Formula	Space group	Case	measured	Theory	Remark	Result
monoclinic SnCoNa2O4	No. 10	Pb substituting for Sn (Pb_{Sn}), 1 out of 4	-	HSE06 hybrid DFT	-	calculated widest band gap in the vicinity of the Fermi level 2.255 eV; calculated HOMO-LUMO gap 2.255 eV; total spin moment per cell 12 Bohr magnetons; highest spin moment of any atom 2.698 Bohr magnetons
cubic tin(110) surface	No. 205	film 6.4 angstroms in thickness	Sn (I41/amd): work function 4.38 eV (average of many determinations)	DFT-LDA	doubtful: the cells may differ in a second way, such as a distortion that only some of them made, so their differences needn't come from the stated change	work function Φ 4.29 eV
orthorhombic indium sulfide	No. 55	-	In2S3 (β, I41/amd): band gap 2.1 eV (indirect)	HSE06+D3(BJ)	-	calculated widest band gap in the vicinity of the Fermi level 2.132 eV; calculated HOMO-LUMO gap 2.132 eV
orthorhombic In4ZnBa(110) surface	No. 63	film 9.0 angstroms in thickness	-	DFT-LDA	-	work function Φ 2.95 eV
tetragonal Cu9Pd2Pt	No. 123	neutral Cu vacancy (V_{Cu}) (site 1 of 4), 48-site supercell	-	r2SCAN+SOC	-	near-Fermi-level density of states (DOS, window half-width ≈ 0.4 eV) 0.413 states/eV per atom
Pb2CaBr6	-	neutral Pb vacancy (V_{Pb}) in a sheet, 27-site supercell	-	HISS	-	CBM depth below vacuum 6.38 eV
tetragonal In8AuY2	No. 123	neutral In vacancy (V_{In}) (site 1 of 3), 33-atom cell, μi = μi(pure element)	-	r2SCAN meta-GGA	doubtful	E_form 0.83 eV
rhombohedral ScNa2O6I	No. 148	-	-	r2SCAN+D3(BJ)	-	conduction-band effective mass 0.71 m₀
cubic Rb6TeSF2	No. 225	-	-	DFT (PBEsol)	-	cell volume per atom 31.1 Å^3/atom
BaSrPt	F-43m	-	-	r2SCANh	doubtful	calculated HOMO-LUMO gap 0.139 eV
orthorhombic MoTaSi(100) surface	No. 62	film 10.2 angstroms in thickness	-	r2SCAN meta-GGA	-	work function Φ 3.51 eV
hexagonal InRh2Ba(10-10) surface	No. 194	film 12.0 angstroms in thickness	-	r2SCAN+D3(BJ)-ATM	-	near-Fermi-level density of states (DOS, window half-width ≈ 0.2 eV) 0.577 states/eV per atom